| formula | space group | system | method | theoretical widest gap in the density of states around E$_{F}$ [eV] | theoretical energy of the lowest unoccupied state relative to the highest occupied state [eV] | net spin magnetization integrated over the cell [μ_B] | highest spin moment of any atom [μ_B] |
|---|---|---|---|---|---|---|---|
| orthorhombic lithium manganese dioxide | Fddd, orthorhombic | neutral native oxygen interstitial, supercell size: 32 atoms | HSE06 | 3.412 | 3.412 | 0.000 | 3.451 |